Calculated properties

With MACE-MPA-0 (machine-learned potential), we obtain for L12 NbRu$_3$ (under an applied pressure of 10 GPa) a lowest optical phonon at the zone centre (negative if imaginary) of 90.66 cm⁻¹.

With PBEsol, we obtain for NiAs-type chromium monotelluride (P6$_3$/mmc, #194) a magnetic moment of 1.7 μB/atom. Experiment gives it a saturation moment per atom of 1.25 μB.